Simulation summary

## gaseous NbCl5(OMe2)⁻, doublet, anion of: pentachloro(dimethyl ether)niobium
ωB97X-D3(BJ) results
center-to-ligand d_min(Nb–Cl): 2.334 Å
maximum Nb–Cl distance (central atom to ligand): 2.419 Å
d(Nb–O): 2.303 Å
smallest Cl–Nb–Cl bond angle: 88 degrees
max. bond angle Cl-Nb-Cl: 175 degrees
min ∠Cl-Nb-O: 81 degrees